Simulation summary

| Formula | Symmetry | System | Functional | Result |
|---|---|---|---|---|
| indium gallium zinc oxide | No. 160 | Na_In defect | DD-RSH-CAM | zero phonon line (electron capture at charge -1) 2.12 eV; relaxation energy (electron capture at charge -1) 1.29 eV; mean phonon energy (electron capture at charge -1) 43 meV; lower bound on the Huang Rhys factor (electron capture at charge -1) 30.1; classical barrier to nonradiative capture (electron capture at charge -1) 0.13 eV; emission peak if radiative (electron capture at charge -1) 0.83 eV |
| alpha-quartz silica | - | Fe_Si defect | r2SCAN | distance from the Fe atom to its nearest neighbour, O (charge -2) 1.95 Å; displacement of the Fe atom from the lattice site (charge -2) 0.15 Å |